Calculated properties

Within B1WC, HgCs$_{2}$Po$_{2}$ in No. 12 (+1.5% uniaxial strain parallel to [001]) is found to have a theoretical E$_{g}$^dir of 1.935 eV.
Within PET-OMat-S (machine-learned potential), TlAuMg$_{4}$ in No. 97 is found to have a mean atomic volume of 22.6 Å^3/atom.
ZnCuIrEu in No. 160 was studied in MACE-MPA-0 (machine-learned potential), where its heat of formation equals -0.26 eV per atom.
Within r²SCAN, BeHg4Te5 in I-4 is found to have a mean atomic volume of 32.3 Å^3/atom.